## CuAl2 [I4/mcm], freestanding 1.87-nm-thick (101)-oriented thin film, 30 atomic planes, both surfaces ending in Al 0.34 Å above the adjacent Cu plane as cut
PBEsol on rescaled r²SCAN geometries results
N(E_F): 0.351 states/(eV atom)